Calculations on a (10-10) slab of hexagonal Bi2 Sc6 Zn1 (P-62m, No. 189) (slab thickness = 20.2 Å) with HSE (remark: doubtful: it includes the strain energy of another functional's geometry) yield a surface energy of 1.06 J/m2. Calculations on a (001) slab of cubic Ga1 Pd1 (P213, No. 198) (slab thickness = 12.2 Å) with GGA-PBEsol yield a surface energy of 1.30 J/m2. With HISS, we obtain for a (100) slab of orthorhombic In1 O3 Rh1 (Pnma, No. 62) (slab thickness = 10.8 Å) (remark: doubtful: it includes the strain energy of another functional's geometry) a surface energy of 1.83 J/m2. Calculations on a (0001) slab of trigonal Pd1 Rh1 (P-3m1, No. 164) (slab thickness = 8.9 Å) with r2SCAN+SOC (remark: doubtful: it includes the strain energy of another functional's geometry) yield a surface energy of 1.35 J/m2. Calculations on the (001) surface of NbCo (Pnma) (7.5 Å film) with HISS (remark: doubtful: it includes the strain energy of another functional's geometry) yield a surface energy of 2.74 J/m2. With EAM (force field), we obtain for the (100) surface of MgAgCu2 (I-4m2) (3.8 Å film) a surface energy of 0.88 J/m2. Calculations on a (010) slab of orthorhombic Cd1 Mg1 Se3 Zn1 (Imm2, No. 44) (slab thickness = 6.2 Å) with r2SCAN+D3(BJ) yield a surface energy of 0.59 J/m2. With r²SCAN, we obtain for a (10-11) slab of trigonal Bi1 F6 Fr2 (P-3m1, No. 164) (slab thickness = 7.6 Å) a surface energy of 0.16 J/m2. With MACE-MPA-0 (machine-learned potential), we obtain for a (100) slab of tetragonal In1 La2 Ni2 (P4/mbm, No. 127) (slab thickness = 7.5 Å) a surface energy of 0.94 J/m2. Calculations on a (10-10) slab of hexagonal Al3 Ir1 Pd2 Y3 (P-62m, No. 189) (slab thickness = 6.0 Å) with DFT-LDA (remark: doubtful: it includes the strain energy of another functional's geometry) yield a surface energy of 1.62 J/m2. With HSE, we obtain for the (101) surface of Mg3Au2In (P4/mmm) (9.4 Å film) (remark: doubtful: it includes the strain energy of another functional's geometry) a surface energy of 0.91 J/m2. Calculations on a (010) slab of monoclinic Ag2 Ge1 S3 (P21/c, No. 14) (slab thickness = 9.7 Å) with GGA-PBEsol yield a surface energy of 0.22 J/m2.